Computed values

Calculations on the aqueous cleavage of the Si-N bond of SiF3-NHSiH3 (a cluster model of silicon nitride) by water (helped by HF) (3 further explicit waters, etchant at 1 mol/L, associative path) with r2SCAN-D4/SMD//B3LYP-D4 (remark: this method missed its lab check; in ωB97M-V/SMD it lies below a neighboring minimum, so is no barrier from that side; the vibrations don't confirm a saddle) yield a relative Gibbs energy of TS1 (Si-O formation, 25 °C, separated reactants taken as zero) of 26.7 kJ mol⁻¹. With LC-ωPBE-D3(BJ)/SMD//B3LYP-D4, we obtain for the aqueous cleavage of the Si-Si bond of Si(OH)F2-SiH3 (a cluster model of silicon) by F⁻ (3 further explicit waters, etchant at 1 mol/L, associative path) (remark: this method missed its lab check; in ωB97M-V/SMD it lies below a neighboring minimum, so is no barrier from that side) a relative Gibbs energy of TS1 (Si-F formation, 25 °C, separated reactants taken as zero) of 19.8 kJ mol⁻¹. Calculations on the aqueous Si(OH)₃-CH₂SiH₃ + F⁻ reaction (Si-C cleavage, SiC or SiCO cluster model) (3 further explicit waters, etchant at 1 mol/L, associative path) with LC-ωPBE-D3(BJ)/SMD//B3LYP-D4 (remark: this method missed its lab check; in ωB97M-V/SMD it lies below a neighboring minimum, so is no barrier from that side) yield a relative Gibbs energy of TS1 (Si-F formation, 25 °C, separated reactants taken as zero) of 52.1 kJ mol⁻¹. Calculations on the cleavage of the Si–H bond in the SiGe cluster model SiH(GeH₃)₂–H by HF in aqueous solution (3 further explicit waters, etchant at 1 mol/L, associative path) with PBE0-D3(BJ)/SMD//B3LYP-D4 (remark: this method missed its lab check; in ωB97M-V/SMD it lies below a neighboring minimum, so is no barrier from that side) yield a free energy of TS1 with respect to the isolated reactants at 25 °C (Si–F formation with 2 H transfers) of 71.2 kJ mol⁻¹. Calculations on Si–Ge oxidation by H₂O₂(aq) in SiGe modeled as the SiH(GeH₃)(OH)-GeH₃ cluster (3 further explicit waters, etchant at 1 mol/L, multistep oxidation) with ωB97M-V/SMD//B3LYP-D4 (remark: this method missed its lab check; in ωB97M-V/SMD it lies below a neighboring minimum, so is no barrier from that side) yield a ΔG_TS1 referenced to the separate reactants (Si–O bond making and H transfer, T = 25 °C) of 73.2 kJ mol⁻¹ and a Gibbs free energy change from the isolated reactants to the second transition state (hydrogen transfer) at 25 °C of 73.6 kJ mol⁻¹. Calculations on Ge-Si bond breaking by H2O, with assistance from NH₃, in the water-solvated Ge(SiH₃)(OH)₂-SiH₃ cluster model of SiGe (3 further explicit waters, etchant at 1 mol/L, associative path) with ωB97M-V/SMD//B3LYP-D4 (remark: this method missed its lab check; in ωB97M-V/SMD it lies below a neighboring minimum, so is no barrier from that side) yield a ΔG_TS1 referenced to the separate reactants (Ge–O bond making and H transfer, T = 25 °C) of 49.0 kJ mol⁻¹. Calculations on the cleavage of the Si–Ge bond by HF in water for the SiH₂(OH)-GeH₃ cluster model of SiGe (3 further explicit waters, etchant at 1 mol/L, associative path) with ωB97M-V/SMD//B3LYP-D4 (remark: this method missed its lab check; in ωB97M-V/SMD it lies below a neighboring minimum, so is no barrier from that side) yield a free energy of TS1 with respect to the isolated reactants at 25 °C (Si–F formation with 2 H transfers) of 53.6 kJ mol⁻¹ and a ΔG‡ of TS3 (step with 2 H transfers) with respect to the separated reactants at 25 °C of 49.2 kJ mol⁻¹. Calculations on the reaction Si(OH)₃-SiH₂OH + H2O (Si-Si cleavage, aqueous, Si cluster model) (3 further explicit waters, in pure water, associative path) with ωB97M-V/SMD//B3LYP-D4 (remark: this method missed its lab check; in ωB97M-V/SMD it lies below a neighboring minimum, so is no barrier from that side) yield a free energy of TS1 with respect to the isolated reactants at 25 °C (Si–O formation with 2 H transfers) of 84.6 kJ mol⁻¹ and a Gibbs free energy change from the isolated reactants to the second transition state (hydrogen transfer) at 25 °C of 84.2 kJ mol⁻¹.